Computed values

We ran HSE on As on Si's site next to B on Si's site in alpha-quartz SiO2 (P3221) (charge -1, spin 1/2, about C1 symmetry, nucleus: O with 1 B at 1.46 Å and 1 Si at 1.60 Å, 3.9 Å from the atom with the most spin) (remark: this charge is never the stable one) and found that its isotropic ¹⁷O HFCC is -5.20 MHz, its ¹⁷O axial hyperfine parameter b with A∥ = a + 2b is -4.93 MHz, its electric quadrupole interaction constant eQV_zz/h of O-17 is -5.74 MHz, its asymmetry of the EFG tensor is 0.38, its N↑ − N↓ in the atom's Voronoi cell is 0.027 electrons and its s-orbital spin population in the atom's PAW sphere is 0.001 electrons.